{"compound": "(0001) Zr₅Sn₃O surface", "space_group": "P6₃/mcm, No. 193", "method": "r²SCAN", "specific surface energy [J/m2]": 1.40}
{"compound": "Cu₃ZnInSnO₆", "space_group": "P6₃22, No. 182", "method": "HSE06", "calculated band-gap energy [eV]": 1.82}
{"compound": "TiPd₄Zn₃", "space_group": "Im-3m, No. 229", "method": "r²SCAN", "heat of formation [eV per atom]": -0.53}
{"compound": "BeF₂", "space_group": "C2/m, No. 12", "method": "r²SCAN+rVV10", "shear modulus G [GPa]": 12, "tensile modulus [GPa]": 26}
{"compound": "In₂Nb₃Mo₃O₁₂", "space_group": "Pmm2, No. 25", "method": "r²SCAN", "V/N [Å^3/atom]": 14.9}
{"compound": "K3YH6", "space_group": "P21/c", "method": "PBEsol, at the ground state's structure", "estimated EC − E_5d(Ce³⁺) [eV]": 0.88}
{"compound": "Li₃Mg₂NbO₆", "space_group": "C2/m, No. 12", "method": "HSE06", "net magnetic moment μ [Bohr magnetons per atom]": 0.00}
{"compound": "RbBiO3", "space_group": "R-3", "method": "r²SCAN+rVV10", "V/N [Å^3/atom]": 18.1}
{"compound": "cubic ScN", "method": "the study of doping limits (r²SCAN+rVV10, against HSE06's band edges)", "p-type dopability limit above the valence band edge [eV]": -0.52, "n-type doping limit below the conduction band minimum [eV]": -2.58}
{"compound": "Y₂Zr₄C₅ClF", "space_group": "R3m, No. 160", "method": "r²SCAN+rVV10", "calculated band-gap energy [eV]": 0.00}
{"compound": "Zr3TeO8", "space_group": "P1", "method": "r²SCAN", "bulk elastic modulus [GPa]": 165}
{"compound": "SnIrCl₅", "space_group": "P2₁, No. 4", "method": "r²SCAN", "V/N [Å^3/atom]": 30.0}